When a surface Hf atom (bonded to 6 O and H; 1.1 Å below the adsorbate-free surface's top heavy atom) beside intact adsorbed B2H6 on bare m-HfO2(-111) surface (coverage 0.76 per nm²) is calculated with HSE06 ΔSCF on r2SCAN+rVV10 geometries (remark: its lab check passed, but had no case like this; its calibration, in a metal, may not carry over; at best metastable, as a reacted form is lower; less sure for a transition metal in a compound), the Hf 4f7/2 core-electron binding energy (CEBE) from the adsorbate-free substrate's vacuum level on a scale anchored to one measured line is 21.79 eV.